LDA predicts that Sn₄SSeTe₂ (Pm, No. 6) has a volume of 27.6 Å³ per atom.